Simulation summary

At the rev-vdW-DF2 level, an ultrathin sheet of Ti₂Te₂P (space group R3̄m) (1 monolayer) shows an average DOS within approximately ±0.2 eV of the Fermi level of 0.483 states/eV per atom. According to DFT-r2SCAN, a (100)-oriented WZr₂Si₂ surface (space group P4/mbm) (10.0 Å thick film) has an average DOS within approximately ±0.2 eV of the Fermi level of 0.761 states/eV per atom. At the DFT-r2SCAN level, a (100)-oriented RuNiLaGe₂ surface (space group I4̄m2) (8.1 Å thick film) (remark: doubtful: the cells may differ in a second way, such as a distortion that only some of them made, so their differences needn't come from the stated change) shows an average DOS within approximately ±0.2 eV of the Fermi level of 0.514 states/eV per atom. At the HSE12 level, the (100) surface of Ir3RhAl4 (space group I4/mmm) (8.4 Å film) shows an average DOS within approximately ±0.2 eV of the Fermi level of 0.325 states/eV per atom. According to DFT-PBEsol, the (10-10) surface of HfNiGe (space group P63mc) (14.0 Å film) has an average DOS within approximately ±0.2 eV of the Fermi level of 0.482 states/eV per atom. According to DFT-r2SCAN, a (101̄1)-oriented Pd₃Co₂ surface (space group R3̄m) (9.2 Å thick film) has an average DOS within approximately ±0.2 eV of the Fermi level of 1.011 states/eV per atom, a degree of spin polarisation around EF of -65.56 % and a largest atomic spin magnetic moment of 2.163 μ_B. At the BEEF-vdW level, a (101̄0)-oriented Al₃Pd₂RhZr₃ surface (space group P6̄2m) (18.5 Å thick film) shows an average DOS within approximately ±0.2 eV of the Fermi level of 0.771 states/eV per atom. At the DFT-PBEsol level, Sc₈Te (space group P6̄2m) shows an average DOS within approximately ±0.2 eV of the Fermi level of 1.148 states/eV per atom. According to DFT-r2SCAN, a (112̄0)-oriented GaZnTi surface (space group P6₃/mmc) (6.3 Å thick film) has an average DOS within approximately ±0.2 eV of the Fermi level of 0.834 states/eV per atom. According to optPBE-vdW, Ti2NiAl (space group I4/mmm) has an average DOS within approximately ±0.2 eV of the Fermi level of 1.149 states/eV per atom. At the DFT (LDA) level, a (101)-oriented Cr₂LaP₂ surface (space group I4/mmm) (7.1 Å thick film) (remark: doubtful) shows an average DOS within approximately ±0.2 eV of the Fermi level of 0.767 states/eV per atom, a degree of spin polarisation around EF of -5.61 % and a largest atomic spin magnetic moment of 3.026 μ_B. According to MVS, a (001)-oriented W₂Ti surface (space group I4/mmm) (4.7 Å thick film) has an average DOS within approximately ±0.2 eV of the Fermi level of 0.945 states/eV per atom. According to DFT-HSE06, a (110)-oriented Pd₃Co surface (space group P4/mmm) (7.6 Å thick film) has an average DOS within approximately ±0.2 eV of the Fermi level of 0.272 states/eV per atom, a degree of spin polarisation around EF of -17.28 % and a largest atomic spin magnetic moment of 2.579 μ_B. At the DFT-r2SCAN level, a (001)-oriented NiRu₄ surface (space group Immm) (6.5 Å thick film) shows an average DOS within approximately ±0.2 eV of the Fermi level of 1.086 states/eV per atom. At the DFT-HSE06 level, the (110) surface of Nb5Mo4Fe (space group P4/mmm) (9.0 Å film) (remark: doubtful) shows an average DOS within approximately ±0.2 eV of the Fermi level of 0.523 states/eV per atom. According to HSE12s, a film with its surfaces parallel to the (001) planes of Zn₄Au₂Zr₃ (~14 Å thick ({10-11} of the parent hexagonal lattice), outermost Zn replaced by Hg) has an average DOS within approximately ±0.2 eV of the Fermi level of 0.504 states/eV per atom.